Q: What does B2GP-PLYP-D3(BJ)//ωB97X-D3(BJ) give for gaseous NHF⁺ (singlet, cation of: fluorohydridonitrogen) (remark: a ground state's spin is unsure)?
A: The ΔE_elec(triplet − singlet) is 0.08 eV.